Computed values

formula  space group  case  functional  remark  result
Al7BN8  No. 8  vanadium incorporated on the Al sublattice, ordered compound, not a random alloy, Wyckoff site 4b, 4 × N at d_avg = 1.90 Å  hybrid DFT (HSE06)  less sure for a partly filled d or f shell; the carriers may be the host's own; a charge may not be stable; the host's gap may be too narrow; this method missed its lab check  E(-/2-) - E_VBM 4.75 eV; E_CBM - E(-/2-) 0.31 eV
HfF4(100)  -  reaction Hf* + 4 F* + 2 PEt3(g) → Hf vacancy + HfF4(PEt3)2(g) at a top Hf atom (originally bonded to 6 F), 1.52 nm² cell  HSE06-D3(BJ)//r2SCAN+rVV10  not checked against measurements  energy change of the overall reaction per etched atom 1.31 eV
clean (0001) surface of ruthenium  -  reaction [C2H5O]* + HfCp(NMe2)3 → NMe2* + [C2H5O]Hf(C5H5)(NMe2)2 (HfCp(NMe2)3 = (cyclopentadienyl)tris(dimethylamido)hafnium) at a full inhibitor layer of ethanol (bound by EtOH → C2H5O* + ½ H2; 5.7 per nm²), surface cell area 1.57 nm²  rev-vdW-DF2//r2SCAN+rVV10  not checked against measurements  reaction energy from the separated reactants to the adsorbed products -0.07 eV; reaction energy including product desorption, relative to the separated reactants 0.07 eV
o-HfO2  No. 29  K_i diffusion, path: the lowest for long-range travel along one line, charge +1  DFT (r2SCAN)  a rival form or path lies close; not checked against measurements  lowest principal value of the elastic dipole difference, saddle point minus orientation-averaged ground state (positive = expansive) -14.2 eV; second-largest eigenvalue of the migration dipole tensor P_sad − ⟨P_gs⟩, ground state averaged over its orientations, positive sign for dilation 4.4 eV; maximum eigenvalue of the elastic dipole difference P_saddle − ⟨P_gs⟩, with ⟨ ⟩ the average over orientations (positive = expansive) 19.1 eV
CH2C(O)CHC(CH2)O* + O* → CH2C(O)CHC(CH)O* + OH* on Mo(111)  -  -  harmonic transition-state theory on rev-vdW-DF2  this method missed its lab check on barriers  log10 of the forward rate constant in site⁻¹ s⁻¹ at 200 °C and unit coverages 0.0; log10 of the forward rate constant in site⁻¹ s⁻¹ at 300 °C and unit coverages 2.3; log10 of the forward rate constant in site⁻¹ s⁻¹ at 400 °C and unit coverages 3.9; log10 k_b (s⁻¹ per site, unit coverages) at 300 °C 7.5
HF(a) → F(a) + H(a) dissociation step on the Al/Ni-terminated NiAl(110) facet  -  -  r2SCAN+rVV10//rev-vdW-DF2  not checked against measurements  reaction energy relative to isolated adsorbed species, without coadsorbate interactions -1.18 eV
adsorbed CH3C(CH)CH2 on Al/Sc-terminated Al3Sc(111)  -  -  rev-vdW-DF2  -  smallest bond length between C of the adsorbate and Al of the surface 2.04 Å; smallest bond length between C of the adsorbate and Sc of the surface 2.41 Å; maximum C-C bond length within the adsorbate 1.50 Å
overlayer of Al2O3 on (001)-oriented GaSb terminated by gallium atoms  -  Al atom (bonded to 4 O at 1.72 to 1.81 Å; 5.8 Å into the amorphous Al2O3 from the interface) in a stack  HSE06 ΔSCF  atoms' shifts narrowly missed their lab check; one small model of the interface; the frozen core made Al's shifts 12% off in test molecules  Al 2p core-level shift with respect to the mean binding energy in the a-Al2O3 interior -0.07 eV
combined attack of HF and H3O⁺ on a Si(CH3)2(NH2)-NHSiH3 cluster representing SiCN with Si–N bond rupture in aqueous medium  -  microsolvated by 3 additional H2O, c(preassociated etchant) = 1 mol/L, associative path  B3LYP-D4/C-PCM  this method missed its lab check; ωB97M-V's Si-N barriers are far below those from measured etch rates  free energy difference at 25 °C between the two points that fix the ωB97M-V barrier (upper minus lower) 37.8 kJ mol⁻¹
aqueous-phase scission of the Si-C linkage by NH2O⁻ in the SiF3-CH3 cluster representing an organosilicate low-κ dielectric  -  explicit solvation by 3 further H2O, 1 mol dm⁻³ etchant, by an associative mechanism  PBE0-D3(BJ)/SMD//B3LYP-D4  this method missed its lab check; the change with temperature is unreliable  log10 of the reaction rate per bond in 1/s from the Eyring equation at 80 °C with 1 M etchant -6.9
Si–N bond-breaking reaction between HF2⁻ and a cluster mimicking silicon nitride (Si(NH2)2(OH)-N(SiH3)2) under aqueous conditions  -  explicit solvation by 3 further H2O, 1 mol dm⁻³ etchant, by an associative mechanism  ωB97M-V/SMD//B3LYP-D4  this method missed its lab check  ΔE(IM3, adduct) relative to separated reactants -43.3 kJ mol⁻¹; TS4 electronic energy relative to infinitely separated reactants (Si-N bond scission) -35.8 kJ mol⁻¹; E_elec(PC) rel. to isolated reactants -127.4 kJ mol⁻¹
amorphous indium gallium zinc oxide with an atomic ratio of In:Ga:Zn = 2:3:1  -  Ga atom (bonded to 5 O; 2.59 Å from the defect) at interstitial H (charge +1; as a hydroxyl; nearest metals Ga at 2.6 Å, Zn at 2.6 Å, Ga at 2.6 Å, Ga at 2.9 Å and Ga at 3.3 Å)  HSE06 on r2SCAN geometries  such values missed their lab check; a learned potential made the glass  C_Q (e²qQ/h) of ⁷¹Ga -14.5 MHz
amorphous Al2O3 with 7.2 OH per nm²  -  inhibitor layer of trimethylamine (bound by NMe3 → NMe3*), 1.11 nm² cell  r2SCAN+rVV10  this method missed its lab check on layers' densities and losses; another form might fill its gaps; one patch of a glass that a learned potential made; the slab has a lower form; this layer may not form  mean reaction energy of the molecules added between 0 and 0.9 per nm² -1.41 eV; mean reaction energy of the molecules added between 0.9 and 1.8 per nm² 0.08 eV
amorphous ZrO2 between Pt(111) electrodes  -  Zr atom (bonded to 4 O at 1.93 to 2.14 Å and 2 Pt at 2.78 to 2.93 Å; 2.3 Å into the amorphous ZrO2 from the electrode's outer plane) in a stack  LAK ΔSCF on r2SCAN geometries  atoms' shifts narrowly missed their lab check; one small model of the interface; the oxide's binding energies are probably too high  Zr 3d binding energy relative to gas-phase ZrF4 (solid referenced to the Fermi level, gas to the vacuum level) -10.33 eV
WAl12  Im-3  r2SCAN structure  r2SCAN + spin-orbit coupling + Boltzmann transport with a constant mean free path  not checked against measurements  [ρ(B) − ρ(0)]/ρ(0) (orbital, B ⊥ J, mean of three axes, Bλ = 100 T nm) 3.8 %; [ρ(B) − ρ(0)]/ρ(0) (orbital, B ⊥ J, mean of three axes, Bλ = 1000 T nm) 100 %; longitudinal Lorentz-force magnetoresistance Δρ/ρ_0 (three-axis mean, B × mean free path = 100 T nm) 2.2 %; longitudinal Lorentz-force magnetoresistance Δρ/ρ_0 (three-axis mean, B × mean free path = 1000 T nm) 42 %
amorphous TiO2  -  reaction Ti-O + HF → Ti-F + H-O of one molecule with one Ti-O bond, at the bond with the lowest transition state found  PBE0-D3(BJ) on r2SCAN+rVV10 geometries  barely checked against measurements; a learned potential made the glass; probably about 0.2 eV too low, to judge by coupled cluster on molecules; the search is unsure in glasses with a metal; the molecule may have easier ways to react; the attacked bond doesn't fully break; includes the molecule's move from another atom, where it may react more easily  E_TS − E(lowest state of the molecule beside the bond) 0.17 eV